Crystal	Symmetry	System	Theory	Remark	Surface energy [J/m²]	observed
ordered Hf<sub>0.5</sub>Zr<sub>0.5</sub>O<sub>2</sub> (100)	Pmmn	7.1-Å-thick slab	r2SCAN	doubtful: it includes the strain energy of another functional's geometry	1.25	-
Pt<sub>2</sub>Si<sub>3</sub> (11-20)	P6<sub>3</sub>/mmc	3.9-Å-thick slab	PBE	-	1.15	-
MgAg (110)	Pm-3m	4.6-Å-thick slab	revPBE	-	0.83	-
NbWMo	Cmcm	(001) surface, 6.8 Å film	PET-OMat-S (machine-learned potential)	-	2.80	-
K2CuAs	Cmcm	(010) surface, 11.4 Å film	PBE	-	0.58	-
TiSi (100)	Cmmm	10.9-Å-thick slab	WC	-	1.83	-
L10 NiFe	P4/mmm	(101) surface, 10.3 Å film	PBE	-	2.14	-
Ti<sub>3</sub>AgS<sub>3</sub> (0001)	P6<sub>3</sub>/mmc	11.2-Å-thick slab	PBEsol	doubtful: it includes the strain energy of another functional's geometry	0.90	-
D023 ZrAl<sub>3</sub> (100)	-	8.0-Å-thick slab	PBEsol	-	1.87	-
In<sub>4</sub>AlP<sub>2</sub>As<sub>3</sub> (100)	I-4m2	4.2-Å-thick slab	PBEsol	-	0.54	-
orthorhombic Ag<sub>3</sub>Sn (100)	-	7.2-Å-thick slab	r2SCAN	doubtful: it includes the strain energy of another functional's geometry	0.67	-
hexagonal GaP (11-20)	-	7.7-Å-thick slab	PET-OMat-S (machine-learned potential)	-	0.66	GaP (zinc-blende, F-43m): surface energy 1.9 J/m² ((110) face)
Al<sub>6</sub>As<sub>3</sub>SbP<sub>2</sub> (010)	Cm	18.1-Å-thick slab	PBEsol	-	0.90	-
Al<sub>2</sub>CS (11-20)	R3m	6.9-Å-thick slab	PW91	doubtful: it includes the strain energy of another functional's geometry	1.18	-
HfO2	P42/nmc	(100) surface, 9.0 Å film	r2SCAN	doubtful: it includes the strain energy of another functional's geometry	1.77	-
GeSiAs<sub>2</sub>O (010)	Cc	12.7-Å-thick slab	PBE+D3(BJ)	doubtful: it includes the strain energy of another functional's geometry	0.51	-
Ag (110)	Fm-3m	4.2-Å-thick slab	revPBE+D3(BJ)	doubtful: it includes the strain energy of another functional's geometry	1.88	Ag (Fm-3m): mean surface energy 1.13 J/m² (solid-vapor interface)
ScZn<sub>3</sub> (0001)	P6<sub>3</sub>/mmc	4.3-Å-thick slab	PBE	doubtful: it includes the strain energy of another functional's geometry	1.06	-
ε-Au<sub>3</sub>In (100)	-	9.4-Å-thick slab	PET-MAD-S 1.6 (machine-learned potential)	-	0.74	-
HgZn<sub>2</sub>S<sub>2</sub>Se (100)	Imm2	7.9-Å-thick slab	Stillinger-Weber (force field)	-	0.89	-
Zr<sub>2</sub>TaC<sub>3</sub> (001)	I4/mmm	20.6-Å-thick slab	PBE	doubtful: it includes the strain energy of another functional's geometry	1.48	-
PdIn	Pm-3m	(110) surface, 11.5 Å film	MACE-MPA-0 (machine-learned potential)	-	0.66	-
Ti<sub>2</sub>CN (001)	Pmmn	6.0-Å-thick slab	PET-OMat-S (machine-learned potential)	-	3.56	-
Si<sub>2</sub>CN<sub>4</sub> (100)	Aea2	13.8-Å-thick slab	PW91	doubtful: it includes the strain energy of another functional's geometry	1.22	-